First-principles data

formula; symmetry; case; method; remark; result
wurtzite aluminum nitride; -; H–Ge defect pair (H_i–Ge_Al), charge 0, Cs symmetry, local vibrational mode: the 2nd highest of 3; r²SCAN; -; "kinetic energy distribution (KED) fraction for the H atom in the defect 0.97; inclination to the c axis of the motion of the hydrogen atom in the defect 89 degrees"
copper dialuminide; I4/mcm; tantalum atoms randomly occupying aluminum lattice sites, 6.2 defects per 100 lattice sites, i.e. 9% of the Al sublattice, static lattice, directionally averaged; LDA + Kubo-Greenwood on PBEsol geometries; -; "ρ0 72.9 uOhm cm; residual resistivity per unit defect concentration 12 μΩ cm per % of sites"
normal Si-O bond in the near-interface region of the SiO2/Si(001) stack; -; 0.5 Å into the Si from interface 1, total charge 0, reaction: Si-O + H2 → Si-H + H-O; HSE; "one path at one site in one model; not checked against measurements"; "activation energy of the forward reaction 2.06 eV; Ea,rev 1.09 eV; reaction energy (negative = exothermic) 0.97 eV"
Si-N bond breaking at Si(NH2)2-NH of the Si(NH2)2NH(SiH2NH)3 ring, a model cluster for silicon nitride, by HF in the presence of H3O⁺ in water; -; explicit solvation by 3 extra waters, 1 molar etchant in preassociated form, associative channel; ωB97M-V/C-PCM//B3LYP-D4; "this method missed its lab check; the change with temperature is unreliable; another path, with a much lower barrier, may be taken instead; ωB97M-V's Si-N barriers are far below those from measured etch rates"; log₁₀(k_TST/s⁻¹) per bond (80 °C, [preassociated etchant] = 1 M) 6.5
a Si dangling bond (backed by three Si) near the interface of HfSiO4 on Si(001); -; 0.5 Å into the Si from interface 2, the lower (001) face of Si against HfSiO4, total charge 0, reaction: Si• + H2O → Si-OH + H; r2SCAN+rVV10 + transition-state theory with a kT/h prefactor; "one path at one site in one model; the released atom ends up bonded, not free; an end point may not be fully relaxed; more than one step, with one saddle converged; the path dips below its start; not checked against measurements"; "base-10 logarithm of the zero-point-corrected forward rate in s⁻¹ at 125 °C 5.5; base-10 logarithm of the zero-point-corrected forward rate in s⁻¹ at 400 °C 8.8"
ordered In0.5Al0.5P; P-4m2; Cu-on-In substitution; HSE; this method missed its lab check on levels; full width at half maximum of the emission band at room temperature for electron capture at charge -1 0.24 eV
(0001)-oriented β-Si3N4 with 6.0 NH2 and 6.0 NH surface species per nm²; -; "band of the rock of NH2 bonded to Si (mixed with the wag of NH2 bonded to Hf and Si; the highest in wavenumber of 3 such; one mode per cell) at the reacting site after the step N-HfCl(NH2)2* + NH3 → N-Hf(NH2)3* + HCl (earlier: HfCl4 binds at N-H and loses Cl as HCl, then NH3 replaces the grafted group's Cl with NH2, releasing HCl (twice)), A_cell = 1.5 nm²"; GGA-PBEsol; "not checked against measurements; the product may have lower forms"; out-of-plane IR intensity per cell 3.4 km/mol
Ge–Si oxidation by HO2⁻(aq) in SiGe modeled as the GeH2(SiH3)-SiH3 cluster; -; explicit solvation by 4 extra waters, 1 molar etchant, oxidation in more than one elementary step; r2SCAN-D4/SMD//B3LYP-D4; this method missed its lab check; "Gibbs energy change ΔG for forming the prereaction complex from the separated reactants at 25 °C 22.5 kJ mol⁻¹; G_rel of the 1st TS (forming Si–O bond, 25 °C, zero at separated reactants) 32.7 kJ mol⁻¹; G_rel of the first intermediate (uncleaved bond) at 25 °C, referenced to the free reactants 19.8 kJ mol⁻¹; Gibbs free energy of TS2 (Ge–Si bond cleavage) relative to the separated reactants at 25 °C 45.2 kJ mol⁻¹; second-intermediate free energy ΔG measured from the separate reactants at 25 °C (bond ruptured, nothing bound in its place) 23.0 kJ mol⁻¹; Gibbs energy of the third transition state relative to the separated reactants (Ge-O forms, O-O breaks and H transfer, 25 °C) 41.1 kJ/mol"
reaction Ni(iPr-dad)* → Ni* + iPr-dad* on Ni/Si-terminated NiSi(111); -; iPr-dad: 1,4-diisopropyl-1,4-diazabutadiene; r2SCAN+rVV10//rev-vdW-DF2; "the same calculation in rev-vdW-DF2 missed its lab check; the saddle has no imaginary mode on a rigid slab"; ETS − EIS, with the adsorbed reactant as initial state 0.99 eV
beta-gallium oxide; -; F–Ca defect pair (F_O–Ca_Ga), charge 0, on the O site with 3 Ga at 1.84 to 1.94 Å and the Ga site with 6 O at 1.94 to 2.07 Å, atom: O with 2 Ga at 1.79 to 1.80 Å and 1 Ca at 2.15 Å, 2.1 Å from the defect; r²SCAN; -; "ground-state partial charge on oxygen from Bader analysis -1.33 e; change in O Bader charge relative to the perfect crystal -0.03 e"
C; Fd-3m; Be on C's site next to Sn on C's site, charge -1, spin 1/2, about C3v symmetry, nucleus: C with 3 C at 1.52 Å, 1 Be at 1.62 Å and 1 Sn at 2.46 Å, 1.62 Å from the atom with the most spin, mean of 3 alike; HSE; -; "isotropic HFCC for ¹³C 7.04 MHz; ¹³C anisotropic hyperfine parameter b (A∥ = a + 2b) 6.85 MHz; atomic spin population (Voronoi partitioning) 0.059 electrons; s-projected spin magnetization within the atom's PAW sphere 0.002 electrons; p contribution to the site's PAW-sphere spin magnetisation 0.031 electrons"
monoclinic zirconia; -; Sc–Nb defect pair (Sc_Zr–Nb_Zr), charge -1, spin 1/2, about C1 symmetry, nucleus: Nb with 7 O at 1.96 to 2.31 Å, part of the defect and with the most spin; DD-PBE0 on HSE06 geometries; "transition-metal guests' couplings missed their lab check; much of the isotropic part may be the PAW potential's error; the PAW potential put a test molecule's isotropic part far off; the orbital term is left out, and may be large"; isotropic part of the ⁹³Nb hyperfine tensor -229 MHz
clean anatase TiO2(101); -; "surface Ti atom (bonded to 5 O, and to O of the adsorbate; 0.7 Å below the adsorbate-free surface's top heavy atom) beside intact adsorbed acetic acid, 0.86 nm⁻² coverage"; r2SCAN ΔSCF on r2SCAN+rVV10 geometries; less sure for a transition metal in a compound; "Ti 2p3/2 relative binding energy (substrate line set to zero) 0.15 eV; Ti 2p3/2 CLS in the initial-state approximation, relative to the substrate peak -0.03 eV; screening component of the substrate-referenced titanium 2p3/2 binding-energy shift 0.18 eV"
gas-phase dissociative electron capture by Hf(iPr)Cl3 to HfCl3 + the isopropyl carbanion; -; -; CCSD(T)//ωB97X-D3(BJ); not checked against measurements; thermodynamic threshold energy at 0 K 3.27 eV
ferroelectric LiTaO3; R3c; Nb on Ta's site; r²SCAN; -; "shortest Nb–O separation, defect charge +3 1.83 Å; off-centre displacement of the Nb atom at charge +3 0.40 Å; shortest Nb–O separation, defect charge -1 1.92 Å; off-centre displacement of the Nb atom at charge -1 0.05 Å"
Fe5 cluster adsorbed on monolayer WS2; -; best structure from the search, no reaction with the substrate; r2SCAN+rVV10; "this method missed its lab check; rests on an intact structure that is metastable against reacting with the surface"; reaction energy for dissociation into adsorbed fragments of 3 and 2 atoms 2.88 eV
a single Ti adatom on Nb(100); -; -; transition-state theory on RPBE with r2SCAN+rVV10's prefactor; "the same calculation in r2SCAN+rVV10 missed its lab check on barriers; functionals disagree on its spin"; "hopping rate per path in the easiest direction at 25 °C 9900 s⁻¹; hopping rate per path in the easiest direction at 100 °C 550000 s⁻¹; hopping rate per path in the easiest direction at 250 °C 5.3e+07 s⁻¹; hopping rate per path in the easiest direction at 400 °C 6.7e+08 s⁻¹"
In-Ga-Zn oxide (amorphous, 1:1:2 metal atomic ratio); -; O vacancy holding two H (charge 0); r²SCAN; "not checked against measurements; a learned potential made the glass; with the core hole its sign may differ; some sites include a lasting rearrangement of the glass"; "initial-state O 1s BE shift (avg. over O within 4 Å of the defect vs. same atoms without it, avg. of 8 sites) 0.03 eV; initial-state O 1s core-electron binding energy shift (ΔCEBE) from the same atoms in the defect-free host, averaged over O within 4 Å of the defect, minimum of 8 sites sampled -0.06 eV; defect-induced change in the average initial-state 1s binding energy of the same oxygen atoms within 4 Å of the defect (maximum across 8 sites) 0.10 eV; O 1s initial-state core-level shift, 1σ across 8 sites, per-site mean over O within 4 Å of the defect, relative to the same atoms without the defect 0.05 eV"
aqueous conversion of [Bi(C2H7O7P2)(H2O)7]²⁺ (dodecahedral, singlet, ligand bound by 1 phosphoryl O, protonated at alcohol O and phosphoryl O ×3) to [Bi(C2H7O7P2)(H2O)6]²⁺ (square antiprismatic, singlet, ligand bound by 2 phosphoryl O, protonated at alcohol O and phosphoryl O ×3); -; "balanced by liquid water; ligand, in any protonation state: 1-hydroxyethane-1,1-diphosphonate"; ωB97M-V/SMD//B3LYP-D4 with no outer waters; not checked against measurements; ΔG°(25 °C) -11.5 kJ mol⁻¹
cobalt disilicide; Fm-3m; platinum atoms randomly occupying cobalt lattice sites, 36% of Co sites, equivalent to 12.1 per 100 total lattice sites; GGA-PBEsol; -; "crystallographic density Dx 6.67 g cm⁻³; volume change relative to the perfect crystal with the same number of lattice sites (uncertainty at least 0.5 percentage points) 9.1 %"
α-cristobalite SiO2(101) with 4.9 single silanols per nm²; -; "band of the Mo-N stretch of N bonded to C and Mo (mixed with the C-N stretch of N bonded to C and Mo; rock of CH3 bonded to C; one mode per cell) at the reacting site after the step O-H* + Mo(NtBu)2(NMe2)2 → O-Mo(NtBu)2(NMe2)* + HNMe2, 1.6 nm² cell"; rev-vdW-DF2; "such values missed their lab check in r2SCAN+rVV10; the product may have lower forms"; band position (harmonic approximation) 1087 cm⁻¹
wurtzite gallium nitride; -; F–Zn defect pair (F_i–Zn_Ga), charge -1, Cs symmetry, atom: the defect's F, with 1 Zn, 4 Ga and 6 N as neighbours; r²SCAN; -; "on-site force constant along the stiffest axis (all other atoms fixed) 14.3 eV/Å²; intermediate principal value of the onsite force-constant tensor Φii (all other atoms clamped) 8.35 eV/Å²; minimum principal value of the onsite force-constant tensor Φii (all other atoms clamped) 7.28 eV/Å²"
Re on Sn's site in free-standing monolayer 1T-SnS2; -; -; r2SCAN+rVV10+SOC; such values missed their lab check; "(+/2+) defect level above the top of the valence band -0.42 eV; (+/2+) defect level below the bottom of the conduction band 2.38 eV; (+2/+1) charge transition level relative to the vacuum level -7.53 eV; (0/+) defect level above the top of the valence band 0.21 eV; (0/+) defect level below the bottom of the conduction band 1.75 eV; (+1/0) charge transition level relative to the vacuum level -6.90 eV"
zircon (ZrSiO4); -; H–H defect pair (H_i–H_i), charge -1, spin 1/2, about C1 symmetry, nucleus: Zr with 8 O at 2.15 to 2.30 Å and 2 H at 2.29 to 2.46 Å, 3.63 Å from the atom with the most spin; DD-PBE0 on HSE06 geometries; "hardly checked against measurements for such a metal; this charge is never the stable one; much of the isotropic part may be the PAW potential's error; the isotropic part is numerically unsure by about 3 MHz; the orbital term is left out, and may be large; the isotropic part lacks core polarization"; ⁹¹Zr isotropic hyperfine coupling constant 15.0 MHz